First-principles data

Crystal, Symmetry, Method, Electronic DOS in a window of about ±0.2 eV centered on the Fermi energy [states/eV per atom]
Ti₆BC₃, "Amm2, no. 38", LDA, 0.742